Computed values

tungsten-doped GeO2 in the rutile (P42/mnm) structure (W on 4.17% of Ge sites, 1.5×10²¹ W atoms per cm³), periodic array of neutral dopants, at the undoped r2SCAN lattice, site symmetry mmm, no spin-orbit coupling / TASK on r²SCAN geometries (remark: not checked against measurements; another form is close in energy, and other methods may prefer it) / calculated mean energy of the second-lowest majority-spin W d level in the gap (above the valence band edge) 3.07 eV / calculated bottom of the second-lowest majority-spin W d level in the gap (above the valence band edge) 3.03 eV / calculated top of the second-lowest majority-spin W d level in the gap (above the valence band edge) 3.11 eV / filling of the second-lowest majority-spin W d level in the gap 100 % / share on W of the second-lowest majority-spin W d level in the gap 70 %